At the LDA level, PbTiO3 in its perovskite form ((110) film at -2% biaxial strain, space group Pm, pseudocubic axes a ≤ b) (remark: the same calculation in r2SCAN+rVV10 missed its lab check; the cell is polar, so this may be a frozen ferroelectric's response; one mode may be slightly unstable; r2SCAN+rVV10 missed a lab check of how strain shifts anatase's soft mode) shows an a-axis soft-mode frequency of 74 cm^-1, a polar soft-mode frequency ωSM along b of 74 cm^-1, a c-axis soft-mode frequency of 72 cm^-1, a fraction of the a-axis ionic permittivity due to the soft mode of 0.78, a Δε_soft/ε_ion along b of 0.68 and a relative contribution of the soft mode to the lattice dielectric constant along c of 0.81.
At the LDA level, perovskite CaTiO3 with 2 Er for Ti and 1 O vacancy in 8 formula units (lowest arrangement found, stress-free, space group P1, pseudocubic axes a ≤ b ≤ c) (remark: the same calculation in r2SCAN+rVV10 missed its lab check; the cell is polar, so this may be a frozen ferroelectric's response) shows an a-axis soft-mode frequency of 121 cm^-1, a polar soft-mode frequency ωSM along b of 82 cm^-1, a c-axis soft-mode frequency of 77 cm^-1, a fraction of the a-axis ionic permittivity due to the soft mode of 0.08, a Δε_soft/ε_ion along b of 0.07 and a relative contribution of the soft mode to the lattice dielectric constant along c of 0.07.
According to LDA, BaTiO3 (perovskite, 8 f.u.) with 1 Mg-for-Ti and 1 W-for-Ti substitutions (lowest arrangement found, stress-free, space group Cm, pseudocubic axes a ≤ b ≤ c) (remark: the same calculation in r2SCAN+rVV10 missed its lab check; the cell is polar, so this may be a frozen ferroelectric's response) has an a-axis soft-mode frequency of 95 cm^-1, a polar soft-mode frequency ωSM along b of 95 cm^-1, a c-axis soft-mode frequency of 142 cm^-1, a fraction of the a-axis ionic permittivity due to the soft mode of 0.20, a Δε_soft/ε_ion along b of 0.20 and a relative contribution of the soft mode to the lattice dielectric constant along c of 0.16.
At the LDA level, La-doped rutile TiO2 with 1 La replacing Ti and 1 interstitial Li per 16 formula units (lowest arrangement found, stress-free, space group P1, the ideal rutile cell's axes a ≤ b) (remark: the same calculation in r2SCAN+rVV10 missed its lab check; the rutile cell is partly reconstructed; the rutile cell can't hold a distortion that may lower it; undoped rutile TiO2 comes out much too soft) shows an a-axis soft-mode frequency of 117 cm^-1, a polar soft-mode frequency ωSM along b of 142 cm^-1, a c-axis soft-mode frequency of 82 cm^-1, a fraction of the a-axis ionic permittivity due to the soft mode of 0.12, a Δε_soft/ε_ion along b of 0.14 and a relative contribution of the soft mode to the lattice dielectric constant along c of 0.15.
According to PBEsol, BaZrO3 (perovskite, 8 f.u.) with 1 Sc-for-Zr and 1 Nb-for-Zr substitutions (lowest arrangement found, stress-free, space group C2/m, pseudocubic axes a ≤ b ≤ c) (remark: the same calculation in r2SCAN+rVV10 missed its lab check) has an a-axis soft-mode frequency of 107 cm^-1, a polar soft-mode frequency ωSM along b of 92 cm^-1, a c-axis soft-mode frequency of 92 cm^-1, a fraction of the a-axis ionic permittivity due to the soft mode of 0.52, a Δε_soft/ε_ion along b of 0.27 and a relative contribution of the soft mode to the lattice dielectric constant along c of 0.27.
According to r2SCAN+rVV10, rutile TiO2 with 2 Mg for Ti and 4 Sb for Ti in 12 formula units (lowest arrangement found, stress-free, space group Pmmn, the ideal rutile cell's axes a ≤ b) (remark: this method missed its lab check; undoped rutile TiO2 comes out much too soft) has an a-axis soft-mode frequency of 70 cm^-1, a polar soft-mode frequency ωSM along b of 70 cm^-1, a c-axis soft-mode frequency of 175 cm^-1, a fraction of the a-axis ionic permittivity due to the soft mode of 0.18, a Δε_soft/ε_ion along b of 0.18 and a relative contribution of the soft mode to the lattice dielectric constant along c of 0.15.
According to LDA, a NaCl-type SrO–BaO superlattice with (111) orientation (3 and 1 cation planes in turn, stress-free, space group R-3m, pseudocubic axes a ≤ b ≤ c) (remark: the same calculation in r2SCAN+rVV10 missed its lab check) has an a-axis soft-mode frequency of 182 cm^-1, a polar soft-mode frequency ωSM along b of 182 cm^-1, a c-axis soft-mode frequency of 182 cm^-1, a fraction of the a-axis ionic permittivity due to the soft mode of 0.57, a Δε_soft/ε_ion along b of 0.57 and a relative contribution of the soft mode to the lattice dielectric constant along c of 0.57.
At the PBEsol level, Pb-doped BaTiO3 perovskite (6 Pb replacing Ba per 8 f.u.) (one quasi-random cell, stress-free, space group P4mm, pseudocubic axes a ≤ b ≤ c) (remark: the same calculation in r2SCAN+rVV10 missed its lab check; the cell is polar, so this may be a frozen ferroelectric's response) shows an a-axis soft-mode frequency of 68 cm^-1, a polar soft-mode frequency ωSM along b of 68 cm^-1, a c-axis soft-mode frequency of 148 cm^-1, a fraction of the a-axis ionic permittivity due to the soft mode of 0.30, a Δε_soft/ε_ion along b of 0.30 and a relative contribution of the soft mode to the lattice dielectric constant along c of 0.51.
According to LDA, the 8-formula-unit perovskite BaZrO3 cell containing 2 Ta in place of Zr and 1 vacant Ba site (lowest arrangement found, stress-free, space group R-3m, pseudocubic axes a ≤ b ≤ c) (remark: the same calculation in r2SCAN+rVV10 missed its lab check) has an a-axis soft-mode frequency of 99 cm^-1, a polar soft-mode frequency ωSM along b of 99 cm^-1, a c-axis soft-mode frequency of 99 cm^-1, a fraction of the a-axis ionic permittivity due to the soft mode of 0.16, a Δε_soft/ε_ion along b of 0.16 and a relative contribution of the soft mode to the lattice dielectric constant along c of 0.16.